crystal, symmetry, system, experiment, functional, calculated least direct gap [eV]
EuCdGeS4, Ama2, on the r2SCAN structure, band gap 2.5 eV (orthorhombic), r²SCAN0, 3.13
rock salt BaSe, Fm-3m, on the r2SCAN+rVV10 structure, "smallest direct gap 3.66 eV (NaCl type, single crystal, 2 K, direct gap at X point)", G0W0 from r²SCAN, 3.80